r2SCAN+rVV10 predicts that AgBr2Cl5 (P1, triclinic) has an electron mass (at 21° from the normal to the bc plane) of 0.34 m_e, an electron mass (at 20° from [01−1]) of 3.7 m_e and an electron mass (at 12° from [111]) of 17 m_e.
r2SCAN+rVV10 gives BaHTe (R3m, rhombohedral) an electron mass (in the ab plane) of 0.55 m_e and an electron mass (along c) of 0.60 m_e.
r2SCAN+rVV10 predicts that NaTlBr2 (R-3m, rhombohedral) has an electron mass (in the ab plane) of 0.61 m_e and an electron mass (along c) of 0.47 m_e.
r2SCAN+rVV10 predicts that C20H8O6 (I4_1md, tetragonal) has an electron mass (in the ab plane) of 11 m_e and an electron mass (along c) of 29 m_e.